Simulation summary

The (11-20) surface of Hf2Ta2CN3 in P-3m1 (7.7 Å film) was studied in AM05 (remark: doubtful: it includes the strain energy of another functional's geometry), where its specific surface energy equals 3.16 J m⁻².

Within MS0, the (001) surface of Bi2SSe2 in Pnma (5.8 Å film) (remark: doubtful: it includes the strain energy of another functional's geometry) is found to have a specific surface energy of 0.29 J m⁻².

a MgYPd$_{4}$Sn$_{2}$(11-20) slab in R-3m (4.6 Å film) was studied in r²SCAN+D3(BJ)-ATM (remark: doubtful: it includes the strain energy of another functional's geometry), where its specific surface energy equals 1.16 J m⁻².

a Sr$_{3}$RuC$_{4}$(010) slab in C2/m (5.6 Å film) was studied in PET-OMat-S (machine-learned potential), where its specific surface energy equals 0.83 J m⁻².

The (001) surface of Y2Au in Pnma (13.3 Å film) was studied in r²SCAN+D3(BJ), where its specific surface energy equals 1.37 J m⁻².

a TlInSe(100) slab in C2/m (16.2 Å film) was studied in DFT (LDA) (remark: doubtful: it includes the strain energy of another functional's geometry), where its specific surface energy equals 0.36 J m⁻².

a RbHgF$_{2}$Br(010) slab in P2$_{1}$/m (7.3 Å film) was studied in DFT (LDA) (remark: doubtful: it includes the strain energy of another functional's geometry), where its specific surface energy equals 0.23 J m⁻².

The (100) surface of KCaAs in P4/nmm (5.1 Å film) was studied in r²SCAN+D3(BJ) (remark: doubtful: it includes the strain energy of another functional's geometry), where its specific surface energy equals 0.52 J m⁻².